a-InGaZnO4 at a low density of 4.75 g/cm³, In atom (with a share of the trapped electrons; neighbours O at 2.04, 2.10 and 2.10 Å; nearest metal Zn at 2.79 Å; 1.73 Å from the defect) at an O vacancy (charge 0; the missing O was bonded to 2 In and 1 Ga; nearest metals In at 1.7 Å, Ga at 1.7 Å, In at 1.8 Å, Zn at 3.4 Å and In at 3.8 Å); r2SCAN meta-GGA (remark: not checked against measurements; a learned potential made the glass; with the core hole its sign may differ); In 1s binding energy shift without final-state effects, relative to the In average in the defect-free film 0.34 eV; In 1s binding energy shift without final-state effects, relative to the same atom in the absence of the defect 0.49 eV
amorphous In-Ga-Zn oxide (In:Ga:Zn = 2:1:1), In atom (bonded to 6 O; to 5 O without the defect; 3.03 Å from the defect) at interstitial H (charge -1; as a hydroxyl; nearest metals Ga at 2.4 Å, In at 2.7 Å, In at 2.7 Å, In at 2.8 Å and In at 2.8 Å); r2SCAN meta-GGA (remark: not checked against measurements; a learned potential made the glass; metals trap two of the electrons, and in HSE06 such forms are almost never as stable as charge +1; without the cell's charged background, about 0.2 eV higher per unit of positive charge; with the core hole its sign may differ); In 1s binding energy shift without final-state effects, relative to the In average in the defect-free film -0.33 eV; In 1s binding energy shift without final-state effects, relative to the same atom in the absence of the defect -0.47 eV
a-InGaZnO (In:Ga:Zn = 10:1:1), In atom (bonded to 4 O; 3.13 Å from the defect) at interstitial H (charge -1; as H on metal; nearest metals In at 1.8 Å, In at 2.7 Å, In at 2.7 Å, In at 3.1 Å and In at 3.1 Å); r2SCAN meta-GGA (remark: not checked against measurements; a learned potential made the glass; usually not the lowest form at this charge; without the cell's charged background, about 0.2 eV higher per unit of positive charge; with the core hole its sign may differ); In 1s binding energy shift without final-state effects, relative to the In average in the defect-free film 0.18 eV; In 1s binding energy shift without final-state effects, relative to the same atom in the absence of the defect -0.21 eV